formula	symmetry	case	measured	theory	remark	result
tetragonal Rb₂UO₄(1 0 0) surface	I4/mmm	4.3 Å film	-	HSE06	-	surface energy 0.48 J/m2
D019 MoIr₃	-	-	-	LDA	-	density of states within about 0.4 eV of the Fermi level 0.650 states/eV per atom
tetragonal MgZr₆Al	P4/mmm	manganese substitutional on magnesium (MnMg), 1 in 4	-	BLYP	-	density of states within about 0.4 eV of the Fermi level 1.053 states/eV per atom; spin polarisation near the Fermi level -1.03 %; largest spin moment on one atom 3.585 μB
hexagonal LaGaBi₂	P6/mmm	antimony substitutional on bismuth (SbBi) (next to 4 Bi and 4 La), 1 in 24	-	HSE06	-	density of states within about 0.4 eV of the Fermi level 0.231 states/eV per atom
tetragonal Ti₂Mo₂N₃(1 0 0) surface	I4/mmm	8.4 Å film	-	vdW-DF3-opt1	doubtful: it includes the strain energy of another functional's geometry	surface energy 2.03 J/m2
MgZr6Sn	P-6m2	-	-	HISS	-	volume 22.4 Å³/atom
tetragonal TiNbAu₈	P4/m	-	-	LDA	-	computed band gap 0.00 eV
trigonal TlGeSbBr₆	P312	neutral hydrogen in an interstitial position (Hᵢ), 27-atom cell, from the pure elements	-	PBEsol	-	formation energy 2.25 eV
monoclinic Mo₂VSe₆	Cm	sheet, 2 layers	-	LDA	-	magnetic moment 0.08 μB/atom
Nb₂AlC MAX phase	P6₃/mmc	-	-	optB88-vdW	-	density of states within about 0.4 eV of the Fermi level 0.370 states/eV per atom
orthorhombic ordered Ga₀.₂₅Al₀.₇₅P	Amm2	neutral aluminum vacancy (VAl) (site 2 of 2), 32-atom cell	-	PBEsol+SOC	doubtful: the moment doesn't fit the electron count, so bands are partly filled on this k-mesh	net spin moment of the cell 1.554 μB; largest spin moment on one atom 0.225 μB; largest orbital moment on one atom, in size 0.001 μB
orthorhombic MgSc₃Au₂	Pmc2₁	lead substitutional on magnesium (PbMg), 1 in 4	-	SevenNet-l3i5 (machine-learned potential)	-	substitution energy 0.02 eV
rhombohedral SmOF(0001) surface	-	6.4 Å film	-	r2SCAN+SOC	-	work function 5.02 eV
tetragonal AlSb(0 0 1) surface	P4₂/mnm	10.9 Å film	AlSb (zincblende, F-43m): electron affinity 3.65 eV	r²SCAN	-	electron affinity 4.05 eV
trigonal ordered HfS₀.₆SeTe₀.₄	P3m1	phosphorus substitutional on selenium (PSe) (site 2 of 5), 1 in 15	-	TM	-	density of states within about 0.4 eV of the Fermi level 0.168 states/eV per atom
monoclinic HgMnF₆	C2/m	-	-	r2SCAN+D3(BJ)	-	magnetic moment 0.38 μB/atom